{"formula": "Ga2AgTi7", "sg": "P4/mmm", "case": "neutral vacancy on the Ti sublattice (V_Ti), under titanium-rich conditions", "xc": "DFT-PBEsol", "ΔE_f [eV]": 1.9}
{"formula": "ZnCs4Se3", "sg": "P21/m", "case": "neutral vacancy on the Zn sublattice (V_Zn), under zinc-rich conditions", "xc": "DFT-r2SCAN", "ΔE_f [eV]": 2.3}
{"formula": "Hf35Al12N25", "sg": "C2/m", "case": "neutral vacancy on the Al sublattice (V_Al), under aluminum-rich conditions", "xc": "DFT-r2SCAN", "ΔE_f [eV]": 0.7}
{"formula": "MgCoHfO4", "sg": "P4122", "case": "neutral O vacancy, O-rich", "xc": "r2SCAN+U", "ΔE_f [eV]": 6.7}
{"formula": "Zr2HfS6", "sg": "P-31m", "case": "neutral vacancy on the S sublattice (V_S), under sulfur-rich conditions", "xc": "r2SCAN+rVV10", "ΔE_f [eV]": 3.8}
{"formula": "CoAl2O4", "sg": "Fd-3m", "case": "neutral O vacancy, O-rich", "xc": "r2SCANh", "ΔE_f [eV]": 6.6}
{"formula": "Mg4SnAs4", "sg": "Pnma", "case": "neutral Sn vacancy, Sn-rich", "xc": "r2SCAN+rVV10", "ΔE_f [eV]": 2.6}
{"formula": "Sr2ZrTaO6", "sg": "P21/c", "case": "neutral O vacancy, O-rich", "xc": "DFT-r2SCAN", "ΔE_f [eV]": 6.8}
{"formula": "Tl2CaTe2", "sg": "R-3m", "case": "neutral Ca vacancy, Ca-rich", "xc": "r2SCAN+rVV10", "ΔE_f [eV]": 3.6}
{"formula": "Pt2NiSi3", "sg": "Pnma", "case": "neutral vacancy on the Ni sublattice (V_Ni), under nickel-rich conditions", "xc": "DFT-r2SCAN", "ΔE_f [eV]": 1.8}
{"formula": "NiO", "sg": "Fm-3m", "case": "neutral Ni vacancy, Ni-rich", "xc": "r2SCAN+U", "ΔE_f [eV]": 3.7}
{"formula": "Ca3Al22N24", "sg": "P-3m1", "case": "neutral N vacancy, N-rich", "xc": "DFT-r2SCAN", "ΔE_f [eV]": 4.5}
{"formula": "Ta29AsN50", "sg": "Amm2", "case": "neutral vacancy on the N sublattice (V_N), under nitrogen-rich conditions", "xc": "DFT-r2SCAN", "ΔE_f [eV]": 0.8}
{"formula": "Zr5Hf3N2", "sg": "Ibam", "case": "neutral vacancy on the N sublattice (V_N), under nitrogen-rich conditions", "xc": "DFT-r2SCAN", "ΔE_f [eV]": 3.8}
{"formula": "Al4Cu3YO12", "sg": "Im-3", "case": "neutral vacancy on the O sublattice (V_O), under oxygen-rich conditions", "xc": "DFT-r2SCAN", "ΔE_f [eV]": 2.9}
{"formula": "InAcO3", "sg": "Pnma", "case": "neutral vacancy on the O sublattice (V_O), under oxygen-rich conditions", "xc": "DFT-HSE06", "ΔE_f [eV]": 4.8}